Formula & Symmetry & Case & Theory & Remark & Density-of-states mass of the electrons in HSE06 [mₑ] \\
\hline
SrSiN2 & P21/c & - & HSE06 with spin-orbit coupling where it matters, at 300 K & - & 0.43 \\
Mg2Ti3O8 & P63mc & - & HSE06 with spin-orbit coupling where it matters, at 300 K & - & 7.01 \\
Ga3AlN4 & Pm & - & HSE06 with spin-orbit coupling where it matters, at 300 K & - & 0.24 \\
RbPrTe4 & P4/nbm & carriers: electrons & HSE06 with spin-orbit coupling where it matters, at 300 K & without spin-orbit coupling & 2.05 \\
Ca2SiO4 & Pbam & - & HSE06 with spin-orbit coupling where it matters, at 300 K & - & 0.53 \\